Formula	Symmetry	Theory	Calculated band gap Eg [eV]
Hg₃Cd₂S₂Se₃	Cm	DFT (PBEsol)	0.00